cubic Cs2NaYF6 (cesium sodium yttrium fluoride) (Fm-3m, No. 225)
functional: PBE
net magnetic moment μ: 0.00 μB per atom

trigonal Fe1 H1 Mg3 O5 (P-3m1, No. 164)
functional: r²SCAN+rVV10
volume: 9.6 Å³/atom

orthorhombic B1 Mo1 W1 (Cmcm, No. 63)
functional: r²SCAN
formation enthalpy: -0.31 eV atom⁻¹

tetragonal Cl2 Pd1 Se4 (I4mm, No. 107)
functional: r²SCAN+rVV10
ρ: 4.47 g cm⁻³
formation energy ΔE_cp relative to the most competing phases: 91 meV/atom
cohesive energy (E_coh): 2.82 eV atom⁻¹

perovskite MnVO3
functional: r²SCAN
calculated bandgap: 0.84 eV

orthorhombic Li1 S2 Tl1 (Pna21, No. 33)
functional: r²SCANh
calculated bandgap: 2.23 eV

trigonal Ce1 Pt2 Rh1 (P3121, No. 152)
functional: r²SCAN
ρ: 15.17 g cm⁻³
formation energy ΔE_cp relative to the most competing phases: 16 meV/atom
cohesive energy (E_coh): 6.11 eV atom⁻¹
DOS at the Fermi level: 0.80 per eV per atom

hexagonal C3 S1 Zr4 (P63/mmc, No. 194)
functional: PBE
volume: 14.3 Å³/atom